First-principles data

compound & system & functional & remark & CBM depth below vacuum [eV] \\
\hline
BiTeI (bismuth telluride iodide) & nanosheet, isotropic in-plane strain of +0.75% & PBEsol+D3 & doubtful & 4.12 \\
SnGeSe2 & nanosheet & DFT (PBE) & doubtful & 3.31 \\
InI & sheet & HSE06@PBE & - & 2.56 \\
GaInSSe & nanosheet & hybrid DFT (HSE06) & - & 3.79 \\
MgSnO2 & nanosheet & DFT (r2SCAN) & - & 2.84 \\
ZnCd2Cl6 & nanosheet, isotropic in-plane strain of +3.6% & hybrid DFT (HSE06) & - & 3.20 \\
Pb2Cd3SiCl18 & nanosheet, lattice fixed to that of Zn3Pb2SiCl18 & DFT (PBEsol) & - & 6.01 \\
MgH2O2 & nanosheet & DFT (PBE) & - & 1.21 \\
BiSnSbTe4 & nanosheet, uniaxial strain of +2% in the sheet plane, transverse to the shortest primitive vector & DFT-LDA & - & 4.76 \\
Bi2SbAsSe3Te3 & sheet, -2% biaxial strain in its plane & DFT (PBEsol) & doubtful & 4.51 \\
YTeI & nanosheet & hybrid DFT (HSE06) & doubtful & 3.96 \\
CdSe (cadmium(II) selenide) & nanosheet & MS2 & - & 4.55 \\
CdCl2 (cadmium(II) chloride) & nanosheet, isotropic in-plane strain of +2% & vdW-DF2 & - & 5.00 \\
Zn2PBr & sheet & DFT (PBEsol) & doubtful & 4.03 \\
SnZrHfSe6 & nanosheet & DFT-LDA & - & 5.57 \\
GeSb2Te4 (GST-124) & nanosheet, isotropic in-plane strain of -0.75% & MS2 & doubtful & 3.98 \\
ScSb3Se2Te4 & nanosheet & DFT (PBE) & doubtful & 4.03 \\
MoSe2 & sheet & DFT (r2SCAN) & - & 4.07 \\
MoWS4 & nanosheet, isotropic in-plane strain of +2.25% & PBEsol+SOC & - & 4.37 \\
SnPbCl4 & nanosheet, uniaxial strain of +2% parallel to the shortest primitive vector & DFT (r2SCAN) & - & 4.26 \\
WTe2 (tungsten telluride) & nanosheet, uniaxial strain of +3% parallel to the shortest primitive vector & DFT (PBEsol) & - & 3.74 \\
As4S3Se3 & nanosheet & TPSS & doubtful & 4.69 \\
Y2Te2Se & sheet & DFT-LDA & - & 5.18 \\
BiSbSe2Te & nanosheet & PBE0@PBE & - & 4.23 \\
InSbTe2Se & nanosheet, lattice fixed to that of BiSbTe2Se & r2SCAN+D3(BJ)-ATM & doubtful & 5.17 \\
Sb4Se3Te3 & nanosheet, isotropic in-plane strain of -3% & DFT (PBEsol) & - & 4.56 \\
GaAl2In3O6 & nanosheet & DFT (PBEsol) & doubtful & 4.31 \\
CdMgCl4 & nanosheet, uniaxial strain of +2% in the sheet plane, transverse to the shortest primitive vector & DFT (r2SCAN) & - & 3.25 \\
GaSbSe2Te & nanosheet, isotropic in-plane strain of +4.5% & HSE06@PBE & doubtful & 5.44 \\
In2BiSbTe6 & nanosheet, uniaxial strain of -2% parallel to the shortest primitive vector & HSEsol & doubtful: the step to a band edge, which was taken from another method's bands, may not hold here & 5.03 \\
InGaSe2 & sheet, +1.2% biaxial strain in its plane & DFT (PBE) & doubtful & 4.70 \\
BSb & sheet & HSE06@PBE & - & 4.05 \\